Simulation summary

## CrTiAs2 [P-3m1], on the lattice of CrHfAs2
DFT (r2SCAN) results
mean NN distance: 2.632 angstrom
avg. NN distance at the Ti site (8 neighbors): 2.779 angstrom

## beta-silicon nitride [P6₃/m, No. 176], strained +1.12% in shear between [0001] and [11̄00]
DFT (r2SCAN) results
mean NN distance: 1.732 angstrom
shortest N–neighbor distance in the first coordination shell: 1.729 angstrom
maximum first-shell bond length around nitrogen: 1.737 angstrom

## rhombohedral Hf₃Si₄C₇ [R3m, No. 160], in the Ti₃Si₄C₇ lattice
DFT (r2SCAN) results
mean NN distance: 1.901 angstrom
avg. NN distance at the Hf site (4 neighbors): 2.056 angstrom

## MgAl2O4 [Imma], on the lattice of MgGa2O4
DFT (r2SCAN) results
mean NN distance: 1.891 angstrom
mean radius of the first coordination shell around the aluminum site: 1.931 angstrom

## tetragonal ScRhNi₂ [P4/mmm, No. 123], in the ScRhPt₂ lattice
DFT (r2SCAN) results
mean NN distance: 2.776 angstrom
avg. NN distance at the Ni site (12 neighbors): 2.793 angstrom

## trigonal YAlN₂ [P3m1, No. 156], +3% axial strain along [11̄00] at fixed cross-section
DFT (r2SCAN) results
mean NN distance: 1.988 angstrom
shortest Al–neighbor distance in the first coordination shell: 1.858 angstrom
maximum first-shell bond length around aluminum: 2.137 angstrom

## orthorhombic GeZr₂TiO₈ [Cmm2, No. 35], in the HfZr₂TiO₈ lattice
hybrid DFT (HSE06) results
mean NN distance: 1.971 angstrom
avg. NN distance at the Ge site (6 neighbors): 1.967 angstrom

## orthorhombic Cs₂VI₃F [Immm, No. 71], +3% axial strain along [010] at fixed cross-section
hybrid DFT (HSE06) results
mean NN distance: 2.962 angstrom
shortest V–neighbor distance in the first coordination shell: 2.153 angstrom
maximum first-shell bond length around vanadium: 2.153 angstrom

## tetragonal ordered AlP₀.₈Sb₀.₂ [I4̄, No. 82], -4.5% biaxial (001) strain at constant perpendicular cell length
DFT (r2SCAN) results
mean NN distance: 2.328 angstrom
shortest Sb–neighbor distance in the first coordination shell: 2.553 angstrom
maximum first-shell bond length around antimony: 2.553 angstrom

## orthorhombic silver(III) oxide (Ag₂O₃) [Fdd2, No. 43], -3% biaxial (100) strain at constant perpendicular cell length
hybrid DFT (HSE06) results
mean NN distance: 1.948 angstrom
shortest Ag–neighbor distance in the first coordination shell: 1.932 angstrom
maximum first-shell bond length around silver: 2.020 angstrom

## rhombohedral K₂H₆GeO₆ [R3̄, No. 148], in the K₂H₆PbO₆ lattice
DFT (r2SCAN) results
mean NN distance: 1.269 angstrom
avg. NN distance at the Ge site (6 neighbors): 1.917 angstrom

## cubic ZnNi₂Sb [Fm3̄m, No. 225], in the MgNi₂Sb lattice
DFT (r2SCAN) results
mean NN distance: 2.646 angstrom
avg. NN distance at the Zn site (8 neighbors): 2.646 angstrom

## cubic Ta₂WTi [Fm3̄m, No. 225], in the Ta₂WCu lattice
DFT (r2SCAN) results
mean NN distance: 2.755 angstrom
avg. NN distance at the Ti site (8 neighbors): 2.755 angstrom

## Sn3S2Se2Te2 [P3m1], on the lattice of Pt3S2Se2Te2
r2SCAN+D3(BJ) results
mean NN distance: 2.648 angstrom
avg. NN distance at the Sn site (6 neighbors): 2.673 angstrom

## rhombohedral ordered In₀.₅Al₀.₅P₀.₂₅Sb₀.₇₅ [R3m, No. 160], -3% biaxial (0001) strain at constant perpendicular cell length
DFT (r2SCAN) results
mean NN distance: 2.578 angstrom
shortest Al–neighbor distance in the first coordination shell: 2.358 angstrom
maximum first-shell bond length around aluminum: 2.624 angstrom

## monoclinic LuScAu₂O₆ [P2/m, No. 10], in the ScGaAu₂O₆ lattice
DFT (r2SCAN) results
mean NN distance: 1.980 angstrom
avg. NN distance at the Lu site (4 neighbors): 2.072 angstrom

## tetragonal Pt₅GaP [P4/mmm, No. 123], -4.5% axial strain along [110] at fixed cross-section
DFT (r2SCAN) results
mean NN distance: 2.465 angstrom
shortest Pt–neighbor distance in the first coordination shell: 2.395 angstrom
maximum first-shell bond length around platinum: 2.771 angstrom

## orthorhombic In₆P₅Sb [C222, No. 21], in the In₆P₅As lattice
DFT (r2SCAN) results
mean NN distance: 2.553 angstrom
avg. NN distance at the Sb site (4 neighbors): 2.730 angstrom

## monoclinic ordered Cd₀.₇₅Zn₀.₂₅Se₀.₇₅Te₀.₂₅ [Pm, No. 6], -2.4% biaxial (010) strain at constant perpendicular cell length
hybrid DFT (HSE06) results
mean NN distance: 2.549 angstrom
shortest Cd–neighbor distance in the first coordination shell: 2.615 angstrom
maximum first-shell bond length around cadmium: 2.782 angstrom

## orthorhombic PdAuAgIn [Pmmm, No. 47], in the PdAuCuIn lattice
DFT (r2SCAN) results
mean NN distance: 2.766 angstrom
avg. NN distance at the Ag site (12 neighbors): 2.832 angstrom

## Mg4CdS5 [R3m], on the lattice of Mg4CdSe5
DFT (r2SCAN) results
mean NN distance: 2.578 angstrom
avg. NN distance at the S site (4 neighbors): 2.592 angstrom

## Sn5STe4 [R-3m], on the lattice of Pb5STe4
DFT (r2SCAN) results
mean NN distance: 3.189 angstrom
avg. NN distance at the Sn site (6 neighbors): 3.212 angstrom

## tetragonal ordered AuIn₀.₅Al₀.₅Te₂ [I4̄, No. 82], in the Ag₂InAlTe₄ lattice
DFT (r2SCAN) results
mean NN distance: 2.716 angstrom
avg. NN distance at the Au site (4 neighbors): 2.767 angstrom

## tetragonal strontium chloride (SrCl₂) [P4₂/mnm, No. 136], in the CaCl₂ lattice
hybrid DFT (HSE06) results
mean NN distance: 2.738 angstrom
avg. NN distance at the Sr site (6 neighbors): 2.759 angstrom